{"formula": "bare Mo(110) versus 4H-SiC(0001), with one OH on each top Si atom", "case": "initial uptake of MoO2Cl2 after the inhibitor (dimethylamino)trimethylsilane (100 Pa; a full layer wherever it stays), under 10 Pa of precursor", "xc": "transition-state theory on r2SCAN+rVV10 (no better than guessing on published processes)", "remark": "this method missed its lab check on sticking probabilities; first steps on ideal surfaces, not a film's selectivity; this approach missed its lab check on selectivity; uptake on Mo(110) may be too high; uptake on hydroxylated SiC is rough", "log10 of the uptake rate on Mo(110) over that on hydroxylated SiC (250 °C)": 8.4, "log10 of the uptake rate on Mo(110) over that on hydroxylated SiC (400 °C)": 7.8, "log10 of the uptake rate on Mo(110) over that on hydroxylated SiC (550 °C)": 7.5}